Simulation summary

Calculations on Li₂Mn₂O₅ in No. 5 with r²SCAN+U yield a largest atomic moment of 2.62 μB, a magnetisation of 0.85 T and a lead of parallel spins over the best other order of 2 meV per magnetic atom.
With r²SCAN+U, we obtain for Mn₃O₄F in No. 63 a largest atomic moment of 3.32 μB, a magnetisation of 0.00 T and a lead of parallel spins over the best other order of -44 meV per magnetic atom.
Calculations on Co₆Fe₃Si₃O₁₆ in No. 5 with r2SCAN yield a largest atomic moment of 3.61 μB, a magnetisation of 0.94 T and a lead of parallel spins over the best other order of -89 meV per magnetic atom.
With r²SCAN+U, we obtain for FeB₂O₄ in No. 82 a largest atomic moment of 3.44 μB, a magnetisation of 0.00 T and a lead of parallel spins over the best other order of -13.7 meV per magnetic atom.
Calculations on Fe₂OBr₄ in No. 12 with PBE+U yield a largest atomic moment of 3.35 μB, a magnetisation of 0.00 T and a lead of parallel spins over the best other order of -240 meV per magnetic atom.
Calculations on inverse spinel Mn₂FeO₄ in No. 74 with PBE yield a largest atomic moment of 3.54 μB, a magnetisation of 0.15 T, a size of the spin polarisation at Fermi level of 92 % and a lead of parallel spins over the best other order of -181 meV per magnetic atom. In experiments on Mn2FeO4 (spinel), the saturation moment per atom is 0.221 μB.
With r2SCAN, we obtain for Mn₂InSbTe in No. 107 a largest atomic moment of 4.15 μB, a magnetisation of 0.00 T and a lead of parallel spins over the best other order of -326.6 meV per magnetic atom.
With r2SCAN, we obtain for Li₃GdSb₂ in No. 164 a largest atomic moment of 7.07 μB, a magnetisation of 0.00 T and a lead of parallel spins over the best other order of -1 meV per magnetic atom.
Calculations on MnTiI₅ in No. 12 with r²SCAN+U+rVV10 (remark: the magnetic order is undecided) yield a largest atomic moment of 4.60 μB, a magnetisation of 0.28 T and a lead of parallel spins over the best other order of 0.0 meV per magnetic atom.
With r2SCAN, we obtain for NiPd₃Zn in No. 107 (remark: the magnetic order is undecided) a largest atomic moment of 1.07 μB, a magnetisation of 0.23 T, a size of the spin polarisation at Fermi level of 51 % and a lead of parallel spins over the best other order of 0.0 meV per magnetic atom.
Calculations on Cs₂CrI₄ in No. 123 with r²SCAN+rVV10 yield a largest atomic moment of 3.69 μB, a magnetisation of 0.00 T and a lead of parallel spins over the best other order of -6 meV per magnetic atom.
With PBE, we obtain for VMnFe₂ in No. 225 a largest atomic moment of 2.23 μB, a magnetisation of 1.08 T, a size of the spin polarisation at Fermi level of 28 % and a lead of parallel spins over the best other order of 25.2 meV per magnetic atom.